Simulation summary

compound; symmetry; case; method; remark; result
amorphous 1:1:4 indium-gallium-zinc oxide; -; "Zn atom (bonded to 4 O; 3.20 Å from the defect) at an O vacancy (charge +2; the missing O was bonded to 2 In, 1 Ga and 1 Zn; nearest metals In at 1.9 Å, Zn at 2.0 Å, Ga at 2.4 Å, In at 2.6 Å and Zn at 3.2 Å)"; DFT (r2SCAN); "such values missed their lab check; a learned potential made the glass"; "⁶⁷Zn quadrupole coupling constant (C_Q) 31.1 MHz; EFG asymmetry parameter η 0.44"
Al-substituting Ru at the [001] symmetric tilt Σ5 (310) grain boundary in CsCl-type RuAl; -; antisite on the Al sublattice, 2.6 Å from the boundary plane, areal density 1/0.84 nm⁻²; DFT (r2SCAN); not checked against measurements; energy change on moving the solute from a substitutional site in bulk RuAl to the segregation site 0.48 eV
bare Mo(110); -; "trimethylindium adsorbed on a full inhibitor layer of butanethiol (bound by BuSH → C4H9S* + ½ H2; 5.9 per nm²), less one molecule per cell,, 1.54 nm² cell"; rev-vdW-DF2//r2SCAN+rVV10; not checked against measurements; E_ads of the molecule (negative = bound) -0.38 eV
first transition state in the aqueous cleavage of the Si-O bond of Si(OH)3-OB(OH)3⁻ (a cluster model of borosilicate glass) by H3PO4; -; "3 further explicit waters, etchant at 1 mol/L, associative path; at this point: Si-O forms"; ωB97M-V/SMD//B3LYP-D4; -; "Wiberg bond index (WBI) for the Si-O bond to the departing group 0.68; IAO atomic charge at the Si centre 1.88 e; IAO atomic charge on the departing O atom -0.88 e; Wiberg index for the partially formed Si-O bond 0.26"
a-InGaZnO4 (cooled at 270 K/ps) with interstitial Cl; -; site where it relaxes to chloride at q = -1, with Cl–In bonds of 2.48 and 2.90 Å, Fermi level at the CBM, referenced to ½Cl2; HSE06 (relaxed in HSE06); "a learned potential made the glass; not checked against measurements; one site in one model"; defect formation energy, q = -1 -1.69 eV
gaseous GeMe3(OH); -; name: hydroxytrimethylgermane; ωB97M-V//ωB97X-D3(BJ); -; "C 2p contribution to the orbital from which the electron is removed in vertical ionisation 46 %; O 2p contribution to the orbital from which the electron is removed in vertical ionisation 37 %; Ge 4p contribution to the orbital from which the electron is removed in vertical ionisation 6 %; H 1s contribution to the orbital from which the electron is removed in vertical ionisation 4 %; root-mean-square radius of the orbital emptied on vertical ionisation 1.9 Å"
alpha-quartz O2Si; P3221, No. 154; Zn replacing Si, total magnetic moment 1 μB for q = -1 and 0 μB for q = -2; DD-r2SCAN; such values missed their lab check; "relaxation energy in charge state -1, from the equilibrium geometry of charge state -2 1.46 eV; dimensionless Huang–Rhys coupling constant S for the defect relaxing in charge state -1 from its charge -2 geometry 42; ħΩ (charge -1, -1/-2 configuration coordinate) 29 meV; relaxation energy in charge state -2, from the equilibrium geometry of charge state -1 1.76 eV; dimensionless Huang–Rhys coupling constant S for the defect relaxing in charge state -2 from its charge -1 geometry 41; ħΩ (charge -2, -1/-2 configuration coordinate) 37 meV"
the Σ17 (530)[001] symmetric tilt grain boundary in CsCl-type NiAl; -; -; LAK + Landauer transport; the same calculation in r2SCAN missed its lab check on pure metals' clean boundaries; "specific resistance 0.859 fΩ m²; average reflection probability R 46.7 %; area-normalised Landauer conductance, G/A 0.5436 ×10¹⁵ S/m²"
bare TiN(100) slab; -; "reaction [C2H5O]* + Mo(PhEt)2 → [C2H5O]Mo(PhEt)* + PhEt (Mo(PhEt)2 = bis(ethylbenzene)molybdenum) at a full inhibitor layer of ethanol (bound by EtOH → C2H5O* + ½ H2; 6.7 per nm²), less one molecule per cell,, supercell area of 1.78 nm²"; r2SCAN+rVV10; not checked against measurements; ΔE_rxn (separated reactants → adsorbed products) 1.00 eV
gaseous Al(NCO)3; -; name: tris(isocyanato)aluminium; ωB97M-V//ωB97X-D3(BJ); -; "cation relaxation energy (E_relaxed − E_neutral geometry) -0.23 eV; anion relaxation energy (E_relaxed − E_neutral geometry) -1.27 eV"
amorphous 1:1:2 indium-gallium-zinc oxide; -; Ga atom (bonded to 5 O at 1.88 to 2.15 Å), pristine structure from quench run 3; HSE06 on r2SCAN geometries; "such values missed their lab check; a learned potential made the glass"; ⁷¹Ga quadrupole coupling constant (C_Q) -27.7 MHz
gas-phase dissociation HMe-amd → CH3NHC(CH3)NCH2 + H; -; parent molecule: N,N'-dimethylacetamidine; PBE0-D3(BJ)//ωB97X-D3(BJ); not checked against measurements; bond dissociation energy D_0 3.47 eV
free pair of neutral rubidium and thallium atoms; -; head-on impact, CM-frame energies, lowest electronic state obtained; scalar-relativistic MP2; "not checked against measurements; lacks spin-orbit coupling, which matters here"; "minimum interatomic separation R_min in a collision at 1 eV 2.537 Å; minimum interatomic separation R_min in a collision at 3 eV 2.253 Å; minimum interatomic separation R_min in a collision at 10 eV 1.898 Å; minimum interatomic separation R_min in a collision at 30 eV 1.570 Å; minimum interatomic separation R_min in a collision at 100 eV 1.240 Å"
free pair of neutral vanadium and lanthanum atoms; -; unrestricted formalism, lowest electronic state obtained; scalar-relativistic r2SCAN; -; "expectation value of S² at a separation of 1.3 Å 1.00; expectation value of S² at a separation of 1.4 Å 1.00; expectation value of S² at a separation of 1.5 Å 1.00; expectation value of S² at a separation of 1.6 Å 1.00; expectation value of S² at a separation of 1.8 Å 1.00; expectation value of S² at a separation of 2 Å 2.11"
SiMeCl3 adsorbed on Si(100)-(2×1), with one Cl on each dimer atom; -; molecular adsorption, coverage 0.85 nm⁻²; HSE06-D3//r2SCAN+rVV10; not checked against measurements; adsorption energy, negative when adsorption is favourable -0.36 eV
bare β-Si3N4(0001); -; "C atom (bonded to 3 H and Al, and to Si of the surface; one of 2 alike) of intact adsorbed AlMe3, coverage 0.67 per nm²"; PBEsol ΔSCF on r2SCAN+rVV10 geometries; "not checked against measurements; the surface is metastable, as it has a lower form; at best metastable, as a reacted form is lower"; shift in C 1s binding energy from that of C bonded to 3 H and Al in gaseous trimethylaluminum (TMA) 0.80 eV
the gas-phase reaction GeHMe3 → GeHMe2 + Me; -; -; ωB97M-V//PBE0-D3(BJ); -; "bond dissociation enthalpy (BDE) at 298 K 333.7 kJ mol⁻¹; free energy change ΔG for the reaction at 298 K, 1 bar 283 kJ mol⁻¹; free energy change ΔG for the reaction at 500 K, 1 bar 249 kJ mol⁻¹; free energy change ΔG for the reaction at 700 K, 1 bar 214 kJ mol⁻¹"
single interstitial Sn atom in a-AlN; -; charge +1, Fermi level at the gap centre, ⟨lowest-energy site⟩ averaged over the simulation cells; DD-PBE0 on r2SCAN geometries; "not checked against measurements; a learned potential made the glass; the glass settled further in some cells"; dissolution energy with respect to a free Sn atom -0.67 eV
4H-SiC with SiO2 films on its polar faces; -; "O atom (bonded to 1 C at 1.48 Å and 1 Si at 1.69 Å with an angle of 120°; 5.1 Å from the defect's centre; 0.6 Å into the amorphous SiO2 from the interface at the C face (000-1) of 4H-SiC) at an O vacancy (charge 0; 1.7 Å into the amorphous SiO2 from the interface at the C face (000-1) of 4H-SiC) in a stack"; hybrid DFT (HSE06); one small model of the interface; IAO atomic charge of oxygen in the electronic ground state -0.66 e
an isolated pair of neutral Li and Au atoms; -; lowest electronic state found, spin-unrestricted; scalar-relativistic CCSD(T); unlike r2SCAN's; twice the total spin projection (2S_z) at 0.3 Å 0.00
Au4In2Rb; I4/mcm, No. 140; r²SCAN geometry; HSE06 + Boltzmann transport with a constant relaxation time; "the same calculation in r2SCAN missed its lab check on Hall coefficients for a constant mean free path; the mean Hall coefficient's sign depends on the scattering that is assumed; so anisotropic that a polycrystal's value can lie far from the mean"; "ordinary RH (B ∥ a, B → 0, 295 K) -1.60 ×10⁻¹⁰ m³/C; ordinary part of the weak-field Hall coefficient at 295 K for H//c (RH < 0 if electron-like) 9.84 ×10⁻¹⁰ m³/C; orientation-averaged normal Hall coefficient at 295 K (low field, negative for n-type conduction) 2.21 ×10⁻¹⁰ m³/C"
gaseous MnO2Cl⁻; -; quartet, anion of: chlorodioxomanganese; r2SCAN-D4//ωB97X-D3(BJ); a ground state's spin is unsure; ΔE_elec (doublet − quartet) 0.19 eV
HF-assisted hydrolysis of the B–F bond of [B(OH)3-F]⁻ in aqueous solution; -; 1 M etchant, +3 explicit H2O, dissociative route; r2SCAN-D4/SMD//B3LYP-D4; this method missed its lab check; "reactant-complex free energy at 25 °C, referenced to the free reactants -3.2 kJ mol⁻¹; Gibbs energy of the first transition state relative to the separated reactants (B-F breaks and H transfer, 25 °C) 21.4 kJ/mol; Gibbs energy of the first intermediate relative to the separated reactants (with the bond broken and nothing in its place, 25 °C) -12.6 kJ/mol; ΔG(TS2, 2 H transfers) vs. separated reactants at 25 °C 5.6 kJ mol⁻¹; G(INT2) − G(separated reactants) at 25 °C (bond cleaved, no new bond in its place) -14.5 kJ mol⁻¹; Gibbs energy of the third activated complex (B-O bond forming) minus the summed Gibbs energies of the individual reactants at 25 °C 21.7 kJ mol⁻¹"
BN; F-43m, No. 216; Fe replacing B, q = +1, without phonon-carrier scattering; r2SCAN + T-matrix and Boltzmann transport; "this method missed its lab check on dopants that give free carriers; the defect's scattering is probably a little low"; "defect concentration at which κ_latt(300 K) is 10% below its defect-free value 3.7e+18 per cm³; defect concentration at which κ_latt(300 K) is 50% below its defect-free value 7.6e+19 per cm³"